We ran r²SCAN on LaLu3Se4F4 [Imm2] (remark: doubtful: the cell and its end members may not have kept one structure) and found that its ΔH_mix relative to LuSeF (Cmcm) and LaSeF (Cmcm) is 30.64 meV/atom. We ran HSE12+SOC on NbTi2C2N [P3m1] and found that its average DOS within approximately ±0.2 eV of the Fermi level is 0.230 states/eV per atom. When L21 Fe2MnGa is calculated with GGA-PBEsol (remark: not the ground state), the lowest optical phonon frequency at Γ (imaginary shown as negative) is 232.9 1/cm. When ScAl3N4 [Amm2] (-2.4% uniaxial strain along [010]) is calculated with r²SCAN, the longest center-to-vertex distance in the Sc coordination polyhedron is 2.051 Å and the average transverse strain is 0.689 %.